* sphalerite (ZnS): GLLB-SC computed band gap 3.65 eV [lab value: band gap = 3.68 eV (zinc blende, direct, bulk)]
* VCu4 [C2/m]: DFT (PBEsol) (remark: not the ground state) formation energy 0.13 eV/atom
* chalcopyrite AgAlS2, +1.2% (001) biaxial strain: PET-OMAD-S (machine-learned potential) (remark: without LO-TO splitting) highest zone-center phonon 427 cm-1
* ordered Hf0.5Zr0.5SeTe [P2/m, no. 10]: r2SCAN+D3(BJ) density of states within about 0.2 eV of the Fermi level 0.117 states/eV per atom
* NaAlSi [P-6m2, no. 187]: DFT (PBEsol) lowest optical phonon at the zone centre (negative if imaginary) 121.6 cm⁻¹
* Nb2MnRu [Fm-3m, no. 225]: r2SCAN meta-GGA volume 15.0 Å³/atom
* LiRuF6 [P312, no. 149], +3% (11-20) biaxial strain: CHGNet 0.3.0 (machine-learned potential) volume 13.4 Å³/atom
* TiNbSiGe [Pmm2, no. 25]: r2SCAN-L computed band gap 0.00 eV